{"compound": "Sc₃ZnGa₂ intermetallic", "space_group": "P4/mmm", "method": "r²SCAN", "lowest optical phonon frequency at Γ (imaginary shown as negative) [cm^-1]": 107.4}